First-principles data

BaLa2Co (R3m)
functional: GGA-PBEsol
B0: 22 GPa

TaRh2Ni (I4/mmm)
functional: MACE-MPA-0 (machine-learned potential)
B0: 225 GPa

Sr6AlGaO2 (Fm-3m)
functional: MACE-MPA-0 (machine-learned potential)
B0: 38 GPa

LaLu3O6 (Cm)
functional: r²SCAN
B0: 143 GPa

VRhNiZn (P4mm)
functional: GGA-PBEsol
B0: 203 GPa

Pd3Pt3Pb14 (R3m)
functional: PET-OMAD-S (machine-learned potential)
B0: 67 GPa

Sc6AsS5 (C2/m)
functional: GGA-PBEsol
B0: 106 GPa

La3Ag2Zn (P4/mmm)
functional: GGA-PBEsol
B0: 56 GPa

TiNbMo2 (Fm-3m)
functional: GGA-PBEsol
B0: 210 GPa

IrNiCuAg4 (Cm)
functional: MACE-MPA-0 (machine-learned potential)
B0: 122 GPa

Ti2Ru4PtAl3 (R3m)
functional: GGA-PBEsol
B0: 228 GPa

Sc4As3Se (Pm-3m)
functional: r²SCAN
B0: 93 GPa

Cs6K4CuAgSb4 (P2/m)
functional: SevenNet-0 (machine-learned potential)
B0: 14 GPa

ScAu8Ga2 (C2/m)
functional: PET-OMat-S (machine-learned potential)
B0: 100 GPa

La2Ni4Sb2CN (C2/m)
functional: GGA-PBEsol
B0: 124 GPa

BeHgS2 (Pmn21)
functional: GGA-PBEsol
B0: 72 GPa

Co2CuAl3 (P4/mmm)
functional: r²SCAN
B0: 173 GPa

Ta10BiSb (C2/m)
functional: SevenNet-l3i5 (machine-learned potential)
remark: doubtful: it relaxed to a cell whose proportions differ from the given one's by over 8%
B0: 181 GPa

WPd2Ag (P4/mmm)
functional: HSE
B0: 174 GPa

chalcopyrite magnesium silicon diphosphide (I-42d)
functional: HSE
B0: 80 GPa

ZnPSeS2 (C2/m)
functional: rVV10
B0: 32 GPa

Li2CuTaTe4 (P-42m)
functional: PET-OMat-S (machine-learned potential)
B0: 11 GPa

Li2B2Se3S (C2)
functional: MACE-MPA-0 (machine-learned potential)
B0: 57 GPa

W5Ag3 (Immm)
functional: PET-OMat-S (machine-learned potential)
B0: 203 GPa

Sc6ZnAl5 (Cmmm)
functional: MACE-MPA-0 (machine-learned potential)
B0: 80 GPa

ScGa3Al3N7 (R3m)
functional: GGA-PBEsol
B0: 240 GPa

Sr3CaN2H2 (R-3m)
functional: GGA-PBEsol
B0: 50 GPa

SrPtCuAs2 (P4/nmm)
functional: GGA-PBEsol
B0: 99 GPa

Ag2Pd4Al (P1)
functional: EAM (force field)
B0: 148 GPa

Al3BAs4 (Cm)
functional: GAM
B0: 70 GPa

Rb2MgHF3 (Immm)
functional: GGA-PBEsol
B0: 38 GPa

Cu4Pt4Au (Imm2)
functional: PET-OMAD-S (machine-learned potential)
B0: 198 GPa